Calculated properties

## monoclinic zirconium dioxide (P2_1/c, No. 14), (N_{O}–N_{O}) defect complex, charge +1, spin 1/2, on the O site with 3 Zr at a mean 2.09 Å and the O site with 3 Zr at a mean 2.09 Å, about C1 symmetry, nucleus: Zr with 6 O at 2.09 to 2.27 Å and 1 N at 2.22 Å, 3.03 Å from the atom with the most spin
HSE06 hybrid DFT results
remark: the isotropic part lacks core polarization
axial hyperfine parameter b of ⁹¹Zr (defined by A∥ = a + 2b): -6.27 MHz

## HZO (Pc, No. 7), (Y_{Hf}–H_{i}) defect complex, polar orthorhombic phase, Hf and Zr in alternate (001) planes, charge -1, spin 1/2, about C1 symmetry, nucleus: Zr with 7 O at 2.10 to 2.30 Å and 1 H at 2.57 Å, with the most spin
DD-PBE0 on HSE06 geometries results
remark: hardly checked against measurements for such a metal; this charge is never the stable one; the orbital term is left out, and may be large; the isotropic part lacks core polarization
axial hyperfine parameter b of ⁹¹Zr (defined by A∥ = a + 2b): -17.0 MHz